First-principles data

With optB88-vdW, we obtain for silver incorporated on the zinc sublattice (AgZn) (site 1 of 2) in La4Zn3Si5 [P-6m2] (sublattice concentration 1/9) (remark: doubtful: it includes the strain energy of another functional's geometry) a substitution energy of 0.51 eV.
Calculations on Co4NiCu [R3] with r2SCAN+rVV10 yield a density of states within about 0.4 eV of the Fermi level of 0.809 states/eV per atom, a spin polarisation near the Fermi level of -69.28 % and a largest spin moment on one atom of 1.934 μB.
With vdW-DF, we obtain for a slab model of the (100) surface of MgAg2Cu (thickness ≈ 10 Å, indexed as {110} in the underlying tetragonal cell, Pd substituted for the outermost Ag) (remark: doubtful) a density of states within about 0.2 eV of the Fermi level of 0.277 states/eV per atom.
With optB86b-vdW, we obtain for the (010) surface of Mg6SSe5 [C2/m] (film thickness 17.2 Å) an electron affinity of 3.92 eV.
Calculations on the (11-20) surface of Rh3Cu [P-6m2] (5.3 Å film) with HSE (remark: doubtful: it includes the strain energy of another functional's geometry) yield a surface energy of 2.28 J/m2.
Calculations on lead incorporated on the magnesium sublattice (PbMg) in MgTi4InC2 [P-6m2] (sublattice concentration 1/4) with r²SCAN yield a lattice constant a of 3.122 Å, a lattice constant c of 14.39 Å, a mean distance from the doped site to its 12 nearest neighbours of 3.118 Å and a change in volume per atom of -0.578 %.
Calculations on a neutral As vacancy (next to 4 Ga) in InGa3P2As2 [P3m1] (32-atom cell) with HSE (remark: doubtful) yield a net spin moment of the cell of 0.500 μB and a largest spin moment on one atom of 0.059 μB.
With GGA-PBEsol, we obtain for the (10-10) surface of SrPd2Al [R-3m] (film thickness 10.0 Å) a calculated band gap of 0.00 eV.
Calculations on neutral interstitial germanium (Ge_i) in CaCoNiGe2 [I-4m2] (25 atoms per supercell) with r²SCAN yield a density of states within about 0.4 eV of the Fermi level of 0.452 states/eV per atom, a spin polarisation near the Fermi level of 0.99 %, a net spin moment of the cell of 5.011 μB and a largest spin moment on one atom of 1.104 μB.
With DFT-LDA, we obtain for Ca3GaN [Pm-3m] a density of states within about 0.4 eV of the Fermi level of 0.718 states/eV per atom.
With GGA-PBEsol, we obtain for sulfur incorporated on the oxygen sublattice (SO) (next to 3 Ca and 3 Mg) in Ca2MgO3 [P-3m1] (sublattice concentration 1/12) a calculated widest gap near the Fermi level of 3.584 eV and a calculated gap between filled and empty levels of 3.584 eV.
Measurements on undoped CuAlSe2 (chalcopyrite, I-42d) find a band gap of 2.65 eV (110 K, direct). With r2SCAN+D3(BJ)-ATM, we obtain for niobium incorporated on the copper sublattice (NbCu) in chalcopyrite copper aluminum selenide [I-42d] (sublattice concentration 1/10) a calculated widest gap near the Fermi level of 0.527 eV and a calculated gap between filled and empty levels of 0.024 eV.
With mTASK, we obtain for germanium incorporated on the tantalum sublattice (GeTa) (site 2 of 2) in Bi4Ta2O11 [P-1] (sublattice concentration 1/4) a net spin moment of the cell of 1.002 μB and a largest spin moment on one atom of 0.219 μB.
With GGA-PBEsol, we obtain for Al2B4AsP3Sb2 [Cm] a hole mass (harmonic mean over directions) of 0.281 m_e, a shear modulus (Hill average) of 73.23 GPa, a Young's modulus (Hill average) of 178.1 GPa, a highest zone-centre vibration of the computed cell of 704.3 cm⁻¹, an energy of mixing from AlB2P2Sb and AlB2As2Sb in the P3m1 structure of -23.14 meV/atom and a Poisson's ratio (Hill average) of 0.216.
Calculations on a neutral Al vacancy in a sheet of AlGeTe3 (40-atom cell) with HSE (remark: doubtful) yield a calculated widest gap near the Fermi level of 1.193 eV and a net spin moment of the cell of 3 μB.
Calculations on GeBiTe3 [P-1] with HSE yield a calculated gap between filled and empty levels of 0.000 eV.